Formula; Symmetry; Method; Result; lab value
NbPdAuZn; P4mm; r²SCAN; "spectral extent of optical hyperbolicity 0.00 eV; interband ε_2 averaged over 800–2500 nm 40"; -
Li2MgTiO4; I-4m2; HSE06; "calculated minimum vertical gap between the valence and conduction bands 3.53 eV; calculated E_gap with SO coupling 3.47 eV"; -
Sr3SiO; Pnma; r²SCAN+rVV10 shifted to the HSE06 gap; "refractive index for 589 nm light polarised parallel to the a-axis 3.44; n (E ∥ b, λ = 589 nm) 3.48; index of refraction for c-polarized light (589 nm) 3.51"; -
WCrNi14; P4/mmm; r²SCAN; "distance between nearest nickel atoms 2.47 Å; distance between the nearest chromium and nickel atoms 2.50 Å; distance between the nearest tungsten and nickel atoms 2.50 Å"; -
SrPdSb₂; Cmcm, orthorhombic; r²SCAN+rVV10; ρλ product along the least favorable axis 46.3 ×10⁻¹⁶ Ω m²; -
C₁₅H₁₄BrN₂O₃V; Pc, monoclinic; HSE06; calculated VBM–CBM gap 3.37 eV; -
C₁₂H₈FeN₁₀; C2/m, monoclinic; r²SCAN+rVV10; electron band mass 5.90 m_0; -
Sc6Pt2C; P21/c; r²SCAN; volume 19.4 Å^3/atom; -
Cs₃RbCd₂Sn₂; Pm, monoclinic; r²SCAN; electron band mass 0.64 m_0; -
VAuGa; P2₁/m, monoclinic; r²SCAN; volume 15.7 Å^3/atom; -
Sr₃Zn₃Ga₂; Cmcm, orthorhombic; r²SCAN; "ε″ (interband, 3 eV) 10; ε″ (interband, 5 eV) 3.8"; -
strontium sulfate; P2₁/c, monoclinic; r²SCAN; bulk modulus B 67 GPa; SrSO4 (celestite, Pnma): bulk modulus = 82.5 GPa
BaAg₂BSe₄; I4̄2m, tetragonal; r²SCAN; "silver 4d density of states at the Fermi energy per eV per silver atom 0.33; barium 5d density of states at the Fermi energy per eV per barium atom 0.086; boron 2p density of states at the Fermi energy per eV per boron atom 0.063; selenium 4p density of states at the Fermi energy per eV per selenium atom 0.69"; -
C₁₈H₂₀N₂NiO₄; P1̄, triclinic; r²SCAN+rVV10; hole mass along the a-axis 1.7 m_0; -
Sc₂PtIn₈; P4/mmm, tetragonal; r²SCAN; "spectral extent of optical hyperbolicity 0.00 eV; interband ε_2 averaged over 800–2500 nm 41"; -
Co3Pa(BO3)4; C2; r²SCAN+U; "distance between the nearest boron and oxygen atoms 1.32 Å; distance between the nearest cobalt and oxygen atoms 1.94 Å; distance between the nearest protactinium and oxygen atoms 2.18 Å"; -